| Crystal | System | Functional | Remark | Result |
|---|---|---|---|---|
| pristine Cu(111) | reaction Ru(chd)(CO)3 → Ru(chd)(CO)2* + CO* (Ru(chd)(CO)3 = tricarbonyl(1,3-cyclohexadiene)ruthenium) at a full inhibitor layer of 3-hexyne (bound by hexyne → C6H9* + ½ H2; 2.7 per nm²), less one molecule per cell,, cell footprint 1.48 nm², gas pressure set to 10 Pa | transition-state theory on optB88-vdW//r2SCAN+rVV10 | not checked against measurements; the inhibitors move aside, over an unknown barrier; with estimated vibrations | Arrhenius Ea of the reaction from the adsorbed state at 250 °C 0.68 eV; log10 of the first-order rate constant for reaction of the adsorbed species, in s⁻¹, at 250 °C 6.0; log10 kr (reverse reaction, kr in s⁻¹) at 250 °C 6.2; log10 of the one-way (forward) rate per site in s⁻¹ at 250 °C, with no reverse reaction 0.6 |
| bare TiN(100) | reaction [CH3O]* + Ru(tmm)(CO)3 → [CH3O]Ru(tmm)(CO)2* + CO (Ru(tmm)(CO)3 = tricarbonyl(trimethylenemethane)ruthenium) at a full inhibitor layer of trimethoxy(phenyl)silane (bound by SiPh(OMe)3 → SiC8H11O2* + CH3O*; 1.1 per nm²), 1.78 nm² cell, gas at 10 Pa | transition-state theory on rev-vdW-DF2//r2SCAN+rVV10 | not checked against measurements; from a constrained structure, not a true saddle; with estimated vibrations | Arrhenius Ea of the reaction from the adsorbed state at 250 °C 1.96 eV; log10 of the first-order rate constant for reaction of the adsorbed species, in s⁻¹, at 250 °C -5.8; log10 kr (reverse reaction, kr in s⁻¹) at 250 °C 2.6; log10 of the probability of reaction per gas-surface collision at 250 °C -19.5 |
| amorphous SiO2 surface bearing 4.1 OH groups per nm² | reaction [C10H22Si]H* + RuO4 → [C10H22Si]ORuO2(OH)* at a full inhibitor layer of (dimethylamino)dimethyl(octyl)silane (bound by SiMe2(nOct)(NMe2) + H* → SiC10H23* + C2H7N; 2.8 per nm²), less one molecule per cell,, cell footprint 1.45 nm², gas pressure set to 10 Pa | transition-state theory on HSE06-D3(BJ)//r2SCAN+rVV10 | not checked against measurements; its electronic state is in doubt; one patch of a glass that a learned potential made; the reference layer relaxed to a lower form; the slab has a lower form; with estimated vibrations | Arrhenius Ea of the reaction from the adsorbed state at 250 °C 0.84 eV; log10 of the first-order rate constant for reaction of the adsorbed species, in s⁻¹, at 250 °C 4.4; log10 kr (reverse reaction, kr in s⁻¹) at 250 °C -8.7; log10 of the probability of reaction per gas-surface collision at 250 °C -7.4 |
| amorphous MoO3 with 4.1 OH per nm² (a model of molybdenum's native oxide) | reaction C2H5O* + H2O → EtOH + OH* at a full inhibitor layer of ethanol (bound by EtOH + OH* → C2H5O* + H2O; 3.4 per nm²), 1.46 nm² cell, gas at 10 Pa | transition-state theory on HSE06-D3(BJ)//r2SCAN+rVV10 | r2SCAN+rVV10 missed its lab check on layers' densities and losses; one patch of a glass that a learned potential made | Arrhenius Ea of the reaction from the adsorbed state at 250 °C 0.23 eV; log10 of the first-order rate constant for reaction of the adsorbed species, in s⁻¹, at 250 °C 9.9; log10 of the probability of reaction per gas-surface collision at 250 °C -6.8 |
| wurtzite CoO(0001) with 5.7 bridging OH per nm² (a model of cobalt's native oxide), carrying the product of Ru(tmm)(CO)3 → C7H5O3Ru* + H* (by C-H scission, and then H2O leaves to the gas, taking the surface's OH with it) | reaction Ru(CO)3(C4H5)* + H2 → Ru(CO)2(C4H5)(H2)* + CO, 1.40 nm² cell, gas at 10 Pa | transition-state theory on rev-vdW-DF2//r2SCAN+rVV10 | not checked against measurements; a lower path may exist; the precursor's own reaction is doubtful; this method nearly closes the oxide's gap | Arrhenius Ea of the reaction from the adsorbed state at 250 °C 1.28 eV; log10 of the first-order rate constant for reaction of the adsorbed species, in s⁻¹, at 250 °C -1.2; log10 kr (reverse reaction, kr in s⁻¹) at 250 °C 7.2; log10 of the probability of reaction per gas-surface collision at 250 °C -15.4 |
| pristine W(110) | reaction HfCpCl3 → C5H4Cl3Hf* + H* (by C-H scission; HfCpCl3 = trichloro(cyclopentadienyl)hafnium) at a full inhibitor layer of aniline (bound by aniline → C6H6N* + ½ H2; 2.7 per nm²), cell footprint 1.48 nm², gas pressure set to 10 Pa | transition-state theory on r2SCAN+rVV10 | not checked against measurements; with estimated vibrations | Arrhenius Ea of the reaction from the adsorbed state at 250 °C 1.38 eV; log10 of the pre-exponential factor for the reaction from the adsorbed state in s⁻¹ at 250 °C 12.2; log10 of the first-order rate constant for reaction of the adsorbed species, in s⁻¹, at 250 °C -1.1; log10 kr (reverse reaction, kr in s⁻¹) at 250 °C 4.8; log10 of the probability of reaction per gas-surface collision at 250 °C -12.5 |
| amorphous HfO2 surface bearing 6.7 OH groups per nm² | reaction O-H* + SiMe2(nOct)(NMe2) → O-SiMe2(nOct)* + HNMe2 (SiMe2(nOct)(NMe2) = (dimethylamino)dimethyl(octyl)silane), cell footprint 2.39 nm², gas pressure set to 10 Pa | transition-state theory on HSE06-D3(BJ)//r2SCAN+rVV10 | r2SCAN+rVV10 missed its lab check on sticking probabilities; a lower path may exist; includes a rearrangement of the surface; one patch of a glass that a learned potential made | Arrhenius Ea of the reaction from the adsorbed state at 250 °C 1.83 eV; log10 of the first-order rate constant for reaction of the adsorbed species, in s⁻¹, at 250 °C -7.5 |
| pristine Ru(0001) | reaction [C8H18O3P]H* + Ru(EtCp)2 → [C8H18O3P]Ru(EtCp)* + EtCpH (Ru(EtCp)2 = bis(ethylcyclopentadienyl)ruthenium) at a full inhibitor layer of octylphosphonic acid (bound by OctPO3H2 → PC8H18O3* + ½ H2; 5.7 per nm²), cell footprint 1.57 nm², gas pressure set to 10 Pa | transition-state theory on r2SCAN+rVV10 | not checked against measurements; a lower path may exist; an inhibitor lifts off the surface, over an unknown barrier; from a constrained structure, not a true saddle; with estimated vibrations | Arrhenius Ea of the reaction from the adsorbed state at 250 °C 11.15 eV; log10 of the pre-exponential factor for the reaction from the adsorbed state in s⁻¹ at 250 °C 12.8; log10 of the first-order rate constant for reaction of the adsorbed species, in s⁻¹, at 250 °C -94.6; log10 of the probability of reaction per gas-surface collision at 250 °C -109.4 |
| OH-terminated a-WO3 (4.1 OH/nm²) as a model for tungsten native oxide | reaction O-H* + MoO2Cl2 → O-MoO2Cl* + HCl at a full inhibitor layer of butylphosphonic acid (bound by BuPO3H2 + OH* → PC4H10O3* + H2O; 1.4 per nm²), cell footprint 1.46 nm², gas pressure set to 10 Pa | transition-state theory on ωB97M-V//r2SCAN+rVV10 | not checked against measurements; an unconfirmed saddle; one patch of a glass that a learned potential made; with estimated vibrations | Arrhenius Ea of the reaction from the adsorbed state at 400 °C 0.55 eV; log10 of the first-order rate constant for reaction of the adsorbed species, in s⁻¹, at 400 °C 9.1; log10 kr (reverse reaction, kr in s⁻¹) at 400 °C 10.4; log10 of the probability of reaction per gas-surface collision at 400 °C -4.5 |
| amorphous Al2O3 with 7.2 OH per nm², carrying the product of O-H* + RuCpEt(CO)2 → O-RuEt(CO)2* + CpH | reaction RuEt(CO)2* + H2 → RuH(CO)2* + C2H6, cell footprint 1.11 nm², gas pressure set to 10 Pa | transition-state theory on optB88-vdW//r2SCAN+rVV10 | not checked against measurements; a higher saddle may lie on the way; one patch of a glass that a learned potential made; the precursor's own reaction is doubtful; the slab has a lower form | Arrhenius Ea of the reaction from the adsorbed state at 250 °C 0.70 eV; log10 of the first-order rate constant for reaction of the adsorbed species, in s⁻¹, at 250 °C 3.1; log10 kr (reverse reaction, kr in s⁻¹) at 250 °C 2.8; log10 of the probability of reaction per gas-surface collision at 250 °C -9.5 |
| pristine Co(0001) | reaction C2H3O2* + H2O → AcOH + OH* at a full inhibitor layer of acetic acid (bound by AcOH → C2H3O2* + ½ H2; 6.8 per nm²), cell footprint 1.47 nm², gas pressure set to 10 Pa | transition-state theory on optB88-vdW//r2SCAN+rVV10 | r2SCAN+rVV10 missed its lab check on layers' densities and losses; an upper limit; from a constrained structure, not a true saddle; with estimated vibrations | Arrhenius Ea of the reaction from the adsorbed state at 250 °C 0.60 eV; log10 of the first-order rate constant for reaction of the adsorbed species, in s⁻¹, at 250 °C 9.4; log10 of the probability of reaction per gas-surface collision at 250 °C -2.4 |
| Si(100)-(2×1), with one NH2 and one H on each dimer, and every NH2 on the same side of the row | reaction Si-H* + MoCl5 → Si-Cl* + MoHCl4 at a full inhibitor layer of butanethiol (bound by BuSH + NH2* → C4H9S* + NH3; 3.4 per nm²), less one molecule per cell,, 1.18 nm² cell, gas at 10 Pa | transition-state theory on optB88-vdW//r2SCAN+rVV10 | not checked against measurements; an electron may have moved between the precursor and the surface; with estimated vibrations | Arrhenius Ea of the reaction from the adsorbed state at 400 °C 0.99 eV; log10 of the first-order rate constant for reaction of the adsorbed species, in s⁻¹, at 400 °C 6.0; log10 kr (reverse reaction, kr in s⁻¹) at 400 °C 9.1; log10 of the probability of reaction per gas-surface collision at 400 °C -2.2 |